First-principles data

hybrid DFT (HSE06) gives a (11-20)-oriented slab of HgBiAs (slab thickness of about 8 Å) a calculated lowest direct band-gap energy E$_{dir}$ of 1.176 eV.
hybrid DFT (HSE06) gives MgCu$_2$SiS$_4$ (100) (I-42m, #121) (13.4 Å thick film) a calculated lowest direct band-gap energy E$_{dir}$ of 2.493 eV. Experimentally, bulk MgCu2SiS4 (orthorhombic, Pmn21) has a band gap of 3.2 eV.
hybrid DFT (HSE06) predicts that CsCuS (Cmcm) has a calculated lowest direct band-gap energy E$_{dir}$ of 2.778 eV and a reciprocal of the direction-averaged inverse hole effective mass of 0.718 m₀.
HISS gives Ga$_4$GeSb$_2$Te (100) (I-42m, #121) (9.0 Å thick film) a calculated lowest direct band-gap energy E$_{dir}$ of 0.626 eV.
hybrid DFT (HSE06) gives YMoN$_3$ (001) (C2/c, #15) (5.8 Å thick film) a calculated lowest direct band-gap energy E$_{dir}$ of 2.479 eV.
HISS predicts that an atomically thin sheet of HgSe (mercury selenide) (Pnma, #62) (number of layers: 1) has a calculated lowest direct band-gap energy E$_{dir}$ of 2.040 eV and a reciprocal of the direction-averaged inverse hole effective mass of 0.301 m₀. In experiments on bulk HgSe (F-43m), the band gap is 0.0 eV (zero-gap material).
HSE12s predicts that hexagonal YH$_3$O$_3$ (0001) (8.7 Å thick film) has a calculated lowest direct band-gap energy E$_{dir}$ of 5.748 eV.
HISS gives Ti2RuNiSb2 (I-42d) a calculated lowest direct band-gap energy E$_{dir}$ of 0.903 eV.
WC gives HPN$_2$ (100) (P2$_1$2$_1$2$_1$, #19) (7.0 Å thick film) a calculated lowest direct band-gap energy E$_{dir}$ of 2.045 eV.
sX-LDA predicts that a sheet of CaBi2O4 (R-3m) (1 layer) has a calculated lowest direct band-gap energy E$_{dir}$ of 3.979 eV.
N12-SX predicts that an atomically thin sheet of TeP$_2$O$_6$F$_2$ (P-3, #147) (2-layer stack) has a calculated lowest direct band-gap energy E$_{dir}$ of 5.492 eV.
HISS gives InGaS$_2$ (C2/c, #15) a calculated lowest direct band-gap energy E$_{dir}$ of 1.796 eV.